Sc2RhO5 in Cc by DFT-HSE06 → calculated least direct gap 0.28 eV, density 4.99 g/cm³
Sr2AuGaS4 in P42/mmc, treated as non-magnetic by DFT-r2SCAN → calculated least direct gap 2.00 eV
BaSnMoO6 in P-1 by DFT-r2SCAN → calculated least direct gap 1.84 eV
Li4Mn3Cr(PO4)4 in Pm by DFT-HSE06 → calculated least direct gap 3.75 eV, density 3.44 g/cm³, energy above competing phases 9 meV/atom
NiAs-type BaO in P63/mmc by DFT-r2SCAN → calculated least direct gap 2.93 eV [lab value: BaO (NaCl type, Fm-3m): smallest direct gap 3.98 eV (single crystal, 2 K, direct gap at X point)]
BF3 in P21/c by r²SCAN+rVV10 → calculated least direct gap 9.52 eV
AgAuBr3 in C2/m by DFT-HSE06 → calculated least direct gap 1.39 eV
Ho2Cu2O5 in Pna21 by DFT-HSE06 (remark: 4f levels left out) → calculated least direct gap 3.65 eV